## CH3NHCHCH2(ads) → CH3NHCCH2(ads) + H(ads) on the Ru(0001) surface
harmonic transition-state theory on optB88-vdW//rev-vdW-DF2 results
remark: the same calculation in rev-vdW-DF2 missed its lab check on barriers
log10 of the forward rate constant in s⁻¹ (200 °C): 10.5
log10 of the forward rate constant in s⁻¹ (300 °C): 11.0
log10 of the forward rate constant in s⁻¹ (400 °C): 11.4
log10 of the backward rate constant in s⁻¹ (300 °C, per site at unit coverages): 7.3
log10 of the reaction probability per collision from the gas (300 °C): 0.0

## CH3NHC(ads) → CH3NC(ads) + H(ads) on the Rh(111) surface
harmonic transition-state theory on optB88-vdW//rev-vdW-DF2 results
remark: the same calculation in rev-vdW-DF2 missed its lab check on barriers
log10 of the forward rate constant in s⁻¹ (200 °C): 0.3
log10 of the forward rate constant in s⁻¹ (300 °C): 2.5
log10 of the forward rate constant in s⁻¹ (400 °C): 4.0
log10 of the backward rate constant in s⁻¹ (300 °C, per site at unit coverages): 3.4

## reaction SiI* + H* → HI* + Si* on Si-terminated hexagonal MoSi2(10-11)
harmonic transition-state theory on RPBE//rev-vdW-DF2 results
remark: no saddle was found on the path
log10 of the forward rate constant in s⁻¹ (200 °C, per site at unit coverages): -2.6
log10 of the forward rate constant in s⁻¹ (300 °C, per site at unit coverages): 0.5
log10 of the forward rate constant in s⁻¹ (400 °C, per site at unit coverages): 2.6
log10 of the backward rate constant in s⁻¹ (300 °C, per site at unit coverages): 10.5

## the reaction IrH(CO)2* → Ir(CO)2* + H* on Ir(111)
harmonic transition-state theory on rev-vdW-DF2 results
remark: this method missed its lab check on barriers
log10 of the forward rate constant in s⁻¹ (200 °C): 10.9
log10 of the forward rate constant in s⁻¹ (300 °C): 11.2
log10 of the forward rate constant in s⁻¹ (400 °C): 11.4
log10 of the backward rate constant in s⁻¹ (300 °C, per site at unit coverages): 11.2